First-principles data

[transition-state theory with Eckart tunneling on ωB97M-V//ωB97X-D3(BJ)] bimolecular gas-phase addition step H2 + RuOF4 → RuH(OH)F4 (remark: not checked against measurements; spin-contaminated; needs a change of spin, so may be far slower; may be far slower at low pressure; a path in another spin may be far faster): log10 of the reaction probability per collision (100 °C, singlet path, high-pressure limit) = -31.9, log10 of the reaction probability per collision (200 °C, singlet path, high-pressure limit) = -26.2, log10 of the reaction probability per collision (300 °C, singlet path, high-pressure limit) = -22.3, log10 of the reaction probability per collision (400 °C, singlet path, high-pressure limit) = -19.4
[transition-state theory with Eckart tunneling on ωB97M-V//ωB97X-D3(BJ)] bimolecular gas-phase exchange WOF4 + Al(CH3)3 → WO(CH3)F3 + Al(CH3)2F (remark: not checked against measurements; overstated, as the saddle lies below the reactants): log10 of the reaction probability per collision (100 °C, high-pressure limit) = -0.4, log10 of the reaction probability per collision (200 °C, high-pressure limit) = -1.4, log10 of the reaction probability per collision (300 °C, high-pressure limit) = -2.1, log10 of the reaction probability per collision (400 °C, high-pressure limit) = -2.6
[transition-state theory with Eckart tunneling on ωB97M-V//ωB97X-D3(BJ)] gas-phase reaction HfCpCl3 + cyclo[CH2SiH2CH2SiH2] → Hf(CH2SiH2CH2SiH2Cl)CpCl2, second reactant: a molecular model of a carbosilane ring of two Si; surface modeled: a low-k organosilicate (remark: not checked against measurements; another of the model's groups binds in the highest saddle, which may lie too low): log10 of the reaction probability per collision (100 °C, high-pressure limit) = -24.1, log10 of the reaction probability per collision (200 °C, high-pressure limit) = -20.4, log10 of the reaction probability per collision (300 °C, high-pressure limit) = -18.1, log10 of the reaction probability per collision (400 °C, high-pressure limit) = -16.4
[transition-state theory on r2SCAN+rVV10] clean (110) facet of Mo, reaction Mo(C6H6)2 → C12H11Mo* + H* (by C-H scission), A = 1.12 nm², P = 10 Pa (remark: this method missed its lab check on sticking probabilities; a structure isn't fully relaxed; crowded by its periodic images): log10 of the reaction probability per collision (250 °C) = 0.0
[transition-state theory with Eckart tunneling on ωB97M-V//ωB97X-D3(BJ)] the gas-phase ligand exchange MoO2Br2 + SiH(CH3)3 → MoH(O)2Br + SiBr(CH3)3 (remark: not checked against measurements): log10 of the reaction probability per collision (100 °C, high-pressure limit) = -16.7, log10 of the reaction probability per collision (200 °C, high-pressure limit) = -14.4, log10 of the reaction probability per collision (300 °C, high-pressure limit) = -12.9, log10 of the reaction probability per collision (400 °C, high-pressure limit) = -11.8
[transition-state theory with Eckart tunneling on ωB97M-V//ωB97X-D3(BJ)] reaction of MoBr4 with HI to form MoBr3I and HBr in the gas phase (remark: this method missed its lab check on rates): log10 of the reaction probability per collision (100 °C, high-pressure limit) = -11.8, log10 of the reaction probability per collision (200 °C, high-pressure limit) = -10.0, log10 of the reaction probability per collision (300 °C, high-pressure limit) = -8.8, log10 of the reaction probability per collision (400 °C, high-pressure limit) = -8.0
[transition-state theory with Eckart tunneling on ωB97M-V//ωB97X-D3(BJ)] gas-phase protolytic ligand exchange between TaF5 and (CH3)2NNH2 forming Ta(CH3N(CH3)NH)F4 and HF (remark: this method missed its lab check on rates; the pair may be trapped as a complex): log10 of the reaction probability per collision (100 °C, high-pressure limit) = -6.2, log10 of the reaction probability per collision (200 °C, high-pressure limit) = -6.2, log10 of the reaction probability per collision (300 °C, high-pressure limit) = -6.1, log10 of the reaction probability per collision (400 °C, high-pressure limit) = -6.0
[transition-state theory with Eckart tunneling on ωB97M-V//ωB97X-D3(BJ)] vapor-phase exchange reaction of TaCl5 with SiH3N(CH3)2 yielding Ta(N(CH3)2)Cl4 and SiH3Cl (remark: not checked against measurements): log10 of the reaction probability per collision (100 °C, high-pressure limit) = -8.3, log10 of the reaction probability per collision (200 °C, high-pressure limit) = -8.0, log10 of the reaction probability per collision (300 °C, high-pressure limit) = -7.7, log10 of the reaction probability per collision (400 °C, high-pressure limit) = -7.5